Computed values

We ran ωB97M-V/SMD//B3LYP-D4 on the fourth intermediate in the aqueous cleavage of the Si-O bond of Si(NH2)2(OH)-OSiH3 (a cluster model of silicon oxynitride) by HF with H3PO4 (3 further explicit waters, etchant at 1 mol/L, its parts already together, associative path; at this point: adduct) and found that its Wiberg bond index of the Si–O bond to the leaving group is 0.51, its partial charge on the central Si from IAO population analysis is 1.83 e, its IAO atomic charge on the departing O atom is -0.99 e and its WBI of the newly formed Si–F bond is 0.49.
We ran ωB97M-V/SMD//B3LYP-D4 on the third transition state in the aqueous cleavage of the Si-O bond of SiF3-OSiH3 (a cluster model of SiO2) by acid hydrolysis with H3O⁺ (2 further explicit waters, etchant at 1 mol/L, associative path; at this point: Si-O breaks) and found that its Wiberg bond index of the Si–O bond to the leaving group is 0.23, its partial charge on the central Si from IAO population analysis is 2.08 e and its IAO atomic charge on the departing O atom is -0.84 e.
We ran ωB97M-V/SMD//B3LYP-D4 on the third intermediate in the aqueous cleavage of the Si-O bond of SiF3-OAl(OH)3⁻ (a cluster model of a silicate of Al) by F⁻ (3 further explicit waters, etchant at 1 mol/L, associative path; at this point: adduct) (remark: continuum solvation is poor at so high a charge) and found that its Wiberg bond index of the Si–O bond to the leaving group is 0.41, its partial charge on the central Si from IAO population analysis is 1.97 e and its IAO atomic charge on the departing O atom is -0.86 e.
When the first transition state in the aqueous cleavage of the Si-O bond of Si(OSiH3)F2-OSiH3 (a cluster model of SiO2) by F⁻ (4 further explicit waters, etchant at 1 mol/L, associative path; at this point: Si-F forms) is calculated with ωB97M-V/SMD//B3LYP-D4, the Wiberg bond index of the Si–O bond to the leaving group is 0.75, the partial charge on the central Si from IAO population analysis is 2.03 e, the IAO atomic charge on the departing O atom is -1.01 e and the bond order (Wiberg) of the nascent Si–F bond is 0.15.